Calculated properties

Task: estimate the DFT (PBE) result for NiAl7 [P-6m2, hexagonal].
Answer: DOS near E_F (about ±0.2 eV) 0.394 states/eV per atom